Simulation summary

intermetallic Ca2YAg (space group P4mm, #99), neutral vacancy on the Ag sublattice, 32-atom simulation cell by HSE06 -> density of states within about 0.4 eV of the Fermi level 0.855 states/eV per atom
calcium manganese nickel phosphide CaMnNiP2 (space group I-4m2, #119), neutral vacancy on the P sublattice, 25-atom simulation cell by HISS -> density of states within about 0.4 eV of the Fermi level 0.243 states/eV per atom, spin polarisation near the Fermi level 3.54 %, net spin moment of the cell 20.32 μB, largest spin moment on one atom 4.038 μB
fluorite-type PtSn2 (space group Fm-3m), Ca substituting for Pt, 1 in 8 by HISS -> density of states within about 0.4 eV of the Fermi level 0.291 states/eV per atom
W2MoGe2Si4 (space group I4mm, #107), neutral W-on-Ge antisite defect (next to 4 Mo, 5 Si and 1 W), 36-atom simulation cell by PBEsol -> density of states within about 0.4 eV of the Fermi level 0.276 states/eV per atom
cubic potassium copper trifluoride, Cl incorporated on the F sublattice, x_Cl = 16.7% by LDA -> density of states within about 0.4 eV of the Fermi level 0.310 states/eV per atom
ThSi2-type YSi2 (space group I41/amd), Cd substituting for Y, 1 in 18 by r2SCAN+SOC -> density of states within about 0.4 eV of the Fermi level 0.410 states/eV per atom
L12 PtCu3, Cd incorporated on the Cu sublattice, sublattice concentration 1/24 by WC -> density of states within about 0.4 eV of the Fermi level 0.443 states/eV per atom
ordered NbWS2.5Se1.5 (space group P1, #1), Cl incorporated on the Se sublattice (site 1 of 3), sublattice concentration 1/6 by GFN1-xTB (tight binding) -> density of states within about 0.4 eV of the Fermi level 0.453 states/eV per atom
bismuth manganite (space group Pnma, #62) by PBEsol -> density of states within about 0.4 eV of the Fermi level 0.189 states/eV per atom, spin polarisation near the Fermi level 55.48 %, largest spin moment on one atom 3.414 μB; vs observed: BiMnO3 (monoclinic perovskite, C2): ordered moment 3.2 μB (for Mn, 20 K, neutron powder diffraction)
intermetallic FeIr3 (space group P4/mmm, #123), Mo incorporated on the Ir sublattice (site 1 of 2), sublattice concentration 1/24 by PBEsol -> density of states within about 0.4 eV of the Fermi level 1.081 states/eV per atom, net spin moment of the cell 0.001 μB, largest spin moment on one atom 2.291 μB
tin cadmium sulfide Sn3CdS4 (space group Pm-3m, #221) by PBEsol -> density of states within about 0.4 eV of the Fermi level 0.159 states/eV per atom
zirconium copper silicide ZrCuSi (space group Pnma, #62), Li incorporated on the Cu sublattice, sublattice concentration 1/8 by PBEsol -> density of states within about 0.4 eV of the Fermi level 0.446 states/eV per atom